DFT results

SevenNet-l3i5 (machine-learned potential) gives a (1 0 0) slab of ordered Mg0.2Cd0.8O (I-4) (15.7 Å slab) a surface energy per unit area of 1.3 J/m2.